First-principles data

gas-phase reaction Rh(Me-amd)(C2H4)2 → Rh(Me-amd)(C2H4) + C2H4, Me-amd: N,N'-dimethylacetamidinato by a collision-limit estimate on ωB97M(2)//PBE0-D3(BJ) (remark: not checked against measurements) → log10 of the upper-bound first-order rate constant (s⁻¹) in the high-pressure limit at 200 °C -0.5, log10 of the upper-bound first-order rate constant (s⁻¹) in the high-pressure limit at 300 °C 2.8, log10 of the upper-bound first-order rate constant (s⁻¹) in the high-pressure limit at 400 °C 5.1
zirconium(III) nitride (ZrN) (Fm-3m), Ag diffusing by the vacancy mechanism, on Zr's site, paired with a vacancy of Zr, rich limits set by the pure elements or spontaneous vacancies, ignoring other compounds by RPBE on r2SCAN geometries (remark: the same calculation in r2SCAN missed its lab check; diffusion in real samples may be far faster) → diffusion activation energy at the equilibrium vacancy concentration under Zr-rich conditions 5.06 eV, diffusion activation energy at the equilibrium vacancy concentration under N-rich conditions 3.09 eV
H-substituted Al3Sc(111) (one Al replaced in the terminating Al/Sc plane), H sits at the side of the vacancy, whose formation is included by rev-vdW-DF2 (remark: this method missed its lab check on pure metals; metastable, as the impurity lies lower away from the site) → substitution energy (H taken from gaseous ½ H2, Al returned to solid Al) 0.73 eV, segregation energy relative to the equivalent site 4.9 Å below the surface (negative if this site is favored) -0.83 eV
asymmetric 50.1° grain boundary (2 -3 0)/(-2 8 -7) (Σ39) in fcc Ir by PBEsol + Landauer transport (remark: the same calculation in r2SCAN missed its lab check) → area-specific resistance 0.585 fΩ m², 1 − T̄ for electrons incident from the (2 -3 0) grain (T̄ = mean transmission probability) 54.7 %, 1 − T̄ for electrons incident from the (-2 8 -7) grain (T̄ = mean transmission probability) 53.8 %, Landauer–Büttiker conductance per unit area 0.9280 ×10¹⁵ S/m²
thermal ALD of CuAl2 on Al-terminated θ-CuAl2(001) from [CuCl]3, then Al(N(CH3)2)3, then H2, doses: 10 Pa for 2 s then 100 Pa for 10 s then 100 Pa for 10 s, with 5 s purges by a mean-field microkinetic model on optB88-vdW//rev-vdW-DF2 (worse than guessing on published processes) (remark: this model missed its lab check; growth from the precursor alone may be false; saturation is unsure, as dense layers rebuild the surface; self-limited growth, off the film's composition) → net GPC (Al, 100 °C) 0.00 atoms/nm², net GPC (Cu, 100 °C) 9.7 atoms/nm²
the reaction CH2CHCC* → CHCHCC* + H* on Mo/N-terminated β-Mo2N(001) by optB88-vdW//rev-vdW-DF2 (remark: the same calculation in rev-vdW-DF2 missed its lab check; the program warned about an electronic state) → forward barrier E_a,fwd, referenced to the adsorbed reactant 0.60 eV
monoclinic hafnium(IV) oxide (P2_1/c), vacancy–Si defect pair (VO–SiHf), in its lowest form at each charge by r2SCAN (remark: not checked against measurements) → defect relaxation volume in charge state +2 at E_F = E_VBM -2.1 Å3, relaxation volume in charge state +2 with the Fermi level at the conduction band minimum -0.3 Å3, strain derivative of the defect formation energy, dE_f/dε, for biaxial tension in the (001) plane, q = +2, E_F at the VBM 176 meV/%, ∂E_form/∂ε for [100] uniaxial loading with free lateral relaxation, tensile strain positive, charge +2, Fermi energy at the VBM 76 meV/%
reaction cyclo[C(C)CCHC(CC)CHCH]* → CCHC(CC)CHCHCC* on Ru(0001) precovered with 9.8 O per nm², 1.02 nm² cell by harmonic transition-state theory on RPBE//rev-vdW-DF2 (remark: the layer rearranges into a higher form than its reference, and a lower one may exist) → log10 of the forward rate constant in s⁻¹ at 200 °C 1.0, log10 of the forward rate constant in s⁻¹ at 300 °C 3.3, log10 of the forward rate constant in s⁻¹ at 400 °C 4.9